1. diamond cubic Si (Fd-3m), interstitial Fe next to interstitial H, charge +2, spin 3/2, about Cs symmetry, nucleus: Si with 1 H at 1.59 Å, 3 Si at 2.34 to 2.41 Å and 1 Fe at 2.47 Å, 2.47 Å from the atom with the most spin: DD-PBE0 on HSE06 geometries net spin on the atom (in its Voronoi cell) 0.017 electrons
2. 4H-SiC, oxygen in an interstitial position neighboring nitrogen in an interstitial position, 4H polytype, charge +2, spin 1/2, about Cs symmetry, nucleus: C with 4 Si at 1.77 to 1.91 Å, 2.78 Å from the atom with the most spin, mean of 2 alike: r2SCAN on HSE06 geometries net spin on the atom (in its Voronoi cell) 0.027 electrons
3. beta-Si₃N₄, vacant nitrogen site neighboring carbon on the silicon site, charge -2, spin 1/2, on the N site with 3 Si at a mean 1.74 Å, about C1 symmetry, nucleus: Si with 4 N at 1.72 to 1.73 Å, 2.59 Å from the atom with the most spin: PBEsol on HSE06 geometries net spin on the atom (in its Voronoi cell) 0.022 electrons
4. α-quartz SiO₂ (P3₂21), arsenic on the silicon site, charge 0, spin 1/2, about C2 symmetry, nucleus: Si with 4 O at 1.61 to 1.62 Å, 4.73 Å from the atom with the most spin, mean of 2 alike: PBEsol on HSE06 geometries (remark: this charge is never the stable one) net spin on the atom (in its Voronoi cell) 0.000 electrons
5. monoclinic HfO₂, nickel on the hafnium site, charge +1, spin 1/2, about C1 symmetry, nucleus: Hf with 7 O at 2.03 to 2.40 Å, 2.4 Å from the atom with the most spin: HSE (remark: a lower, rearranged state exists; the ground state is unsure) net spin on the atom (in its Voronoi cell) -0.008 electrons, net p spin on the atom (in its PAW sphere) -0.001 electrons, net d spin on the atom (in its PAW sphere) -0.007 electrons
6. InGaZnO₄ (P2/m), zinc antisite on the gallium site neighboring tin on the indium site, Ga and Zn ordered in rows, charge +1, spin 1/2, on the In site with 6 O at a mean 2.19 Å, about Cs symmetry, nucleus: Sn with 6 O at 2.07 to 2.11 Å, part of the defect, 5.81 Å from the atom with the most spin: HSE net spin on the atom (in its Voronoi cell) 0.000 electrons
7. diamond-cubic Ge, single vacancy neighboring a single vacancy, at the measured lattice, charge -1, spin 1/2, about Cs symmetry, nucleus: Ge with 4 Ge at 2.45 to 2.50 Å, 2.5 Å from the atom with the most spin, mean of 2 alike, the lower in isotropic coupling's size of 2 such: DD-PBE0 on HSE06 geometries (remark: this charge is never the stable one; may be spin-contaminated) net spin on the atom (in its Voronoi cell) 0.016 electrons